r2SCAN with HSE06's shift predicts that amorphous Al69La20Mg11 oxide (remark: a learned potential made the glass) has a n at 633 nm of 1.770. r2SCAN predicts that a-Mo$_{70}$Co$_{30}$ (at.%) (remark: a learned potential made the glass) has a density ρ of 9.812 g/cm³, a mean coordination number (MCN) of 12.7, a mean bond length of 2.762 Å and a formation energy per atom of 0.290 eV per atom. r2SCAN with HSE06's shift predicts that melt-quenched amorphous Ge$_{30}$Sb$_{36}$Te$_{34}$ (remark: a learned potential made the glass; this method failed a lab check: Tauc gap, between like materials) has a computed optical gap E$_{opt}$ from Tauc extrapolation of 0.325 eV. r2SCAN with HSE06's shift gives melt-quenched amorphous (In$_2$O$_3$)$_{0.392}$(Ga$_2$O$_3$)$_{0.208}$(SnO$_2$)$_{0.333}$(Al$_2$O$_3$)$_{0.067}$ (remark: a learned potential made the glass) a n at 633 nm of 2.024. r2SCAN predicts that melt-quenched amorphous (Ta$_2$O$_5$)$_{0.587}$(HfO$_2$)$_{0.413}$ (remark: a learned potential made the glass) has a low-frequency dielectric constant of 20.2. r2SCAN+rVV10 gives melt-quenched amorphous (SiO$_2$)$_{0.61}$(GeO$_2$)$_{0.39}$ (remark: a learned potential made the glass) a density ρ of 2.802 g/cm³, a modulus of elasticity in tension of 54.7 GPa, an average coordination number of the cations of 4.01, a mean bond length of 1.670 Å and a formation energy per atom of -2.47 eV per atom. r2SCAN+rVV10 gives melt-quenched amorphous (SiO$_2$)$_{0.728}$(B$_2$O$_3$)$_{0.087}$(MgO)$_{0.13}$(GeO$_2$)$_{0.054}$ (remark: a learned potential made the glass) a density ρ of 2.383 g/cm³, a modulus of elasticity in tension of 61.4 GPa, an average coordination number of the cations of 3.92, a mean bond length of 1.654 Å and a formation energy per atom of -2.82 eV per atom. r2SCAN gives melt-quenched amorphous (ZrO$_2$)$_{0.751}$(Al$_2$O$_3$)$_{0.156}$(GeO$_2$)$_{0.092}$ (remark: a learned potential made the glass) a low-frequency dielectric constant of 18.6. r2SCAN+rVV10 predicts that melt-quenched amorphous (ZrO$_2$)$_{0.974}$(Ta$_2$O$_5$)$_{0.026}$ (remark: a learned potential made the glass) has a density ρ of 5.690 g/cm³, a modulus of elasticity in tension of 132 GPa, an average coordination number of the cations of 6.56, a mean bond length of 2.128 Å and a formation energy per atom of -3.62 eV per atom. r2SCAN with HSE06's shift gives melt-quenched amorphous Hf$_{0.59}$Y$_{0.23}$Zr$_{0.11}$Si$_{0.07}$O$_{1.515}$N$_{0.247}$ (remark: a learned potential made the glass) a computed optical gap E$_{opt}$ from Tauc extrapolation of 4.14 eV and a n at 633 nm of 2.139. r2SCAN gives melt-quenched amorphous (SnO$_2$)$_{0.737}$(Ga$_2$O$_3$)$_{0.117}$(ZnO)$_{0.145}$ (remark: a learned potential made the glass) a low-frequency dielectric constant of 13.5. r2SCAN predicts that melt-quenched amorphous (Ta$_2$O$_5$)$_{0.282}$(ZrO$_2$)$_{0.474}$(HfO$_2$)$_{0.244}$ (remark: a learned potential made the glass) has a low-frequency dielectric constant of 18.3. r2SCAN+rVV10 predicts that melt-quenched amorphous In$_{17}$As$_{22}$Se$_{10}$S$_{51}$ (remark: a learned potential made the glass) has a density ρ of 3.903 g/cm³, a modulus of elasticity in tension of 24.5 GPa, a mean coordination number (MCN) of 3.04, a mean bond length of 2.471 Å and a formation energy per atom of -0.278 eV per atom. r2SCAN with HSE06's shift gives amorphous Ti75Nb15Al10 oxide (remark: a learned potential made the glass) a computed optical gap E$_{opt}$ from Tauc extrapolation of 4.02 eV and a n at 633 nm of 2.346. r2SCAN predicts that amorphous Si71B23Al6 oxide (remark: a learned potential made the glass) has a low-frequency dielectric constant of 3.76. r2SCAN gives melt-quenched amorphous (ZnO)$_{0.824}$(Al$_2$O$_3$)$_{0.176}$ (remark: a learned potential made the glass) a low-frequency dielectric constant of 11.2.